Calculated properties

* Ta replacing Al at the (211) twin in θ-phase CuAl₂, 1.36 solute atoms per nm²: RPBE (remark: not checked against measurements; may include another fault beside the boundary) E_seg (best site, relative to the matching site in bulk CuAl₂, negative if bound) -0.60 eV